Simulation summary

PBE run on K2NiF4-type SRO214, +0.75% shear strain between [100] and [001] finished: net magnetic moment μ = 0.04 μ_B/atom